First-principles data

r2SCAN ΔSCF on r2SCAN+rVV10 geometries predicts that a surface Al atom (bonded to 3 O, and to Cl of the adsorbate; 0.5 Å above the adsorbate-free surface's top heavy atom) beside reacted GeCl4 (split into Cl3Ge (on Al and O) and Cl (on Al)) on bare α-Al2O3(0001) (coverage 0.73 per nm²) (remark: its lab check passed, but had no case like this; other products may be lower) has a core-level Al 2p3/2 binding-energy shift (relative to the substrate's own line) of -0.85 eV, an initial-state part of the Al 2p3/2 shift (relative to the substrate's own line) of -1.15 eV and a final-state (screening) part of the Al 2p3/2 shift (relative to the substrate's own line) of 0.30 eV.